Computed values

We ran RS-DDH+SOC on Hf3Pt2SSe9 in P3m1 (+1% uniaxial strain along [1-100], other dimensions held) and found that its computed smallest direct gap is 1.382 eV. We ran DFT-PBEsol on RbYSnBr6 in P312 (lattice parameters set to RbScSnBr6 values) (remark: without LO-TO splitting) and found that its highest zone-center phonon is 204 cm⁻¹.